First-principles data

BiBaNa (10-10) surface (P-62m), 7.4 Å thick film; PET-OMat-S+D3(BJ) (machine-learned potential); E_surf: 0.61 J/m2
LiH2N (C2), neutral V_N defect, simulation box of 32 atoms; r²SCAN (remark: doubtful: the result may have an error that comes from the set-up or the analysis); average outward relaxation of the first-neighbor shell around the defect: -0.469 angstrom
Al5CoMoTi (P4/mmm), neutral V_Al defect (next to 8 Al and 4 Mo), 32-atom supercell, elemental reference states; PBE; formation energy E_f: 1.87 eV
Ga2In2SSe3 (P3m1); PBE+D3(BJ); bulk modulus B: 29 GPa
theta-Al2O3 (C2/m); HSE06@PBE; calculated E_g: 6.29 eV [experiment: band gap 7.4 eV (θ)]
PTaC2, Sn_P defect (4-fold site) in a sheet, on 1 of 8 sublattice sites; PBE; mean density of states in a window of roughly ±0.4 eV centred on E_F: 0.272 states/eV per atom
ZrO2 (101) surface (P42/nmc), 5.9 Å thick film; PBE (remark: doubtful: it includes the strain energy of another functional's geometry); E_surf: 0.88 J/m2 [experiment: ZrO2 (tetragonal, P42/nmc): mean surface energy 0.9 J/m² (nanostructure, surface enthalpy, nanocrystalline samples, area from XRD crystallite size, oxide melt solution calorimetry)]
TiHfSe4 (Pc), Sb_Se defect (site 3 of 4), on 1 of 16 sublattice sites; PBE (remark: doubtful: it includes the strain energy of another functional's geometry); substitution energy E_sub: 1.70 eV